Computed values

formula & case & functional & remark & average M–O_4c bond length at the higher-vacuum-level surface [Å] & average net Bader charge of O with 4 cation neighbors at the face with the higher E_vac [e] \\
\hline
t-Hf0.5Zr0.5O2 (101) slab in vacuum (P42/nmc, 5 cation layers) & indices in the a, b, c = 3.6, 3.6, 5.2 Å setting, Hf/Zr alternating plane by plane, after adsorption of 1 NH3 per side per 45 Å² cell & r2SCAN+rVV10 & not checked against measurements; it may have no barrier to the lower form; sensitive to the arrangement of H; only metastable & 2.23 & -1.34 \\